DFT results

r²SCAN+rVV10 predicts that Mg-doped zinc-blende ZnO (75% of cations replaced) (0 GPa, Mg36Zn12O48 quasirandom supercell, single configuration) (remark: not checked against measurements) has an energy relative to the wurtzite phase of 52.6 meV per formula unit.
binary-encounter-Bethe (BEB) theory on Hartree-Fock orbitals with an ωB97M-V threshold gives gaseous B(NH2)2 (name: diamidoboron) (remark: not checked against measurements) a total electron-impact ionization cross section at 8 eV of 0.0544 Å², a total electron-impact ionization cross section at 10 eV of 0.345 Å², a total electron-impact ionization cross section at 12 eV of 0.752 Å², a total electron-impact ionization cross section at 15 eV of 1.51 Å², a total electron-impact ionization cross section at 20 eV of 2.79 Å² and a total electron-impact ionization cross section at 30 eV of 4.91 Å².